Calculated properties

crystal; space group; system; theory; remark; surface energy per unit area [J m⁻²]
KBa4Sr3Bi3Te3; No. 146; (10-10)-oriented surface; r²SCAN+rVV10; may be polar; 0.6
intermetallic TiCu24Al7; No. 225; (111)-oriented surface; DFT (r2SCAN); -; 1.7
Lu12Zr10GeSiO42; P1; (010) surface; DFT (r2SCAN); -; 1.3
Mn13Ge2I24; No. 1; (100)-oriented surface; r²SCAN+U+rVV10; -; 0.1
tungsten telluride W3Te4; No. 148; (2-1-13)-oriented surface; r²SCAN+rVV10; -; 0.6
NaLa7Zr6N14; R-3; (2-1-13) surface; DFT (r2SCAN); -; 1.0
intermetallic Os2HfSn; No. 225; (210)-oriented surface; r²SCAN+rVV10; -; 3.0
intermetallic Ti3Os2Cd2; No. 139; (001)-oriented surface; DFT (r2SCAN); -; 0.7
TiGe3Si8N16; Pm; (40-1) surface; DFT (r2SCAN); may be polar; 2.2
intermetallic Ba2Pd9Hg; No. 187; (11-22)-oriented surface; r²SCAN+rVV10; -; 1.4
chalcopyrite MgGeSb2; -; (001)-oriented surface; r²SCAN+rVV10; may be polar; 0.8
GdSBr; No. 59; (001)-oriented surface; r²SCAN+rVV10; -; 0.1
intermetallic Ta3Ru8Al5; No. 221; (211)-oriented surface; DFT (r2SCAN); -; 3.1
NaCuSnTe2; Pnma; (201) surface; r²SCAN+rVV10; perhaps lowered by a distortion; 0.3
vanadium nickel oxide V3NiO; No. 63; (130)-oriented surface, treated as non-magnetic; DFT (r2SCAN); -; 1.7
RhPd4Ga2Ge; Pbam; (201) surface; r²SCAN+rVV10; -; 1.5
InGaZrSn4O13; No. 12; (001)-oriented surface; DFT (r2SCAN); -; 1.2
Cd9In14GeS32; R3m; (01-18) surface; DFT (r2SCAN); -; 0.5
lutetium copper zinc oxide LuCuZn2O4; No. 164; (01-11)-oriented surface; DFT (r2SCAN); may be polar; 1.3
intermetallic La2Co5Ga2; No. 166; (01-12)-oriented surface; DFT (r2SCAN); -; 1.4
intermetallic Ir7PtBe2Ga6; No. 99; (001)-oriented surface; DFT (r2SCAN); -; 1.6
Cs2SnGeBr6; No. 146; (02-21)-oriented surface; r²SCAN+rVV10; -; 0.2
Zr2Fe3Ni; P-43m; (211) surface; DFT (r2SCAN); -; 2.3
nickel gallium antimonide Ni2Ga3Sb; No. 160; (01-15)-oriented surface, treated as non-magnetic; DFT (r2SCAN); -; 1.0